[PBE0-D3(BJ) on r2SCAN+rVV10 geometries] a-SiOCN containing 11 at.% H (Si40O40N18C10H14 cell), reaction Si-C + HBr → Si-Br + H-C of one molecule with one Si-C bond, one representative 1.88 Å bond forming angles of 106°, 106° and 129° at C, with 2 O, 1 N and 1 C substituents on the attacked Si and 2 H and 2 Si on the leaving C (remark: the glass is a bond-switching model): calculated band gap E_g at Γ of the pristine host (no molecule present) = 6.04 eV, calculated Γ–Γ gap of the periodic cell at the reactant-complex geometry = 6.04 eV, calculated electronic gap of the cell at k = 0 in the transition state (TS) = 5.27 eV, calculated product-state energy gap of the cell at the Gamma point = 5.68 eV
[PBE0-D3(BJ) on r2SCAN+rVV10 geometries] amorphous GeSe, reaction Ge-Se + CH3OH → Ge-OCH3 + H-Se of one molecule with one Ge-Se bond, at one 2.36 Å bond picked for a low transition state, with the attacked Ge bonded to 4 Se, and the leaving Se to 2 Ge at an angle of 97° to the bond (remark: a learned potential made the glass): calculated band gap E_g at Γ of the pristine host (no molecule present) = 1.99 eV, calculated Γ–Γ gap of the periodic cell at the reactant-complex geometry = 2.02 eV, calculated product-state energy gap of the cell at the Gamma point = 2.02 eV